Formula & Symmetry & System & Method & Remark & Result \\
\hline
Sr/Hf co-doped BaTiO₃ perovskite (1 Sr replacing Ba and 1 Hf replacing Ti per 8 f.u.) & - & one quasi-random cell, stress-free, space group R3m, pseudocubic axes a ≤ b ≤ c & DFT (PBEsol) & not checked against measurements; the cell is polar, so this may be a frozen ferroelectric's response; includes local shifts around the defects & polarization estimated from nominal ionic charges 20.9 μC cm⁻² \\
C & Fd-3m & Ru on C's site, charge +1, spin 1/2, about D2d symmetry, nucleus: C with 4 C at 1.53 to 1.54 Å, 5.05 Å from the atom with the most spin, mean of 4 alike & r²SCAN on HSE06 geometries & not a gapped ground state in this method; in a test radical the isotropic part was over 25% off the all-electron value & isotropic ¹³C hyperfine coupling constant 1.51 MHz; ¹³C anisotropic hyperfine parameter b (A∥ = a + 2b) 0.30 MHz \\